{"compound": "hydroxyl-terminated wurtzite ZnO(0001) with bridging OH at a surface density of 5.6 nm⁻²", "system": "Si atom (bonded to 3 H and N) of intact adsorbed trisilylamine, coverage 0.92 per nm²", "method": "PBEsol ΔSCF on r²SCAN+rVV10 geometries", "remark": "its lab check passed, but had no case like this; the slab has an unscreened polarization field; the slab's own field lowers the top's lines by roughly 0.2 eV against the substrate's; at best metastable, as a reacted form is lower; a bond of the surface opens", "core-level Si 2p3/2 binding energy (from the vacuum level of the adsorbate-free surface, calibrated to one measured line) [eV]": 104.11}
{"compound": "cubic Y2O3", "space_group": "Ia-3", "system": "F on O's site next to a vacancy of O, charge 0, spin 1/2, about C1 symmetry, nucleus: F with 4 Y at 2.33 to 2.58 Å, part of the defect, 2.58 Å from the atom with the most spin", "method": "r²SCAN on HSE06 geometries", "remark": "in a test radical the isotropic part was over 25% off the all-electron value", "isotropic ¹⁹F hyperfine coupling a [MHz]": 101, "axial ¹⁹F hyperfine coupling b (A∥ = a + 2b) [MHz]": 12.4}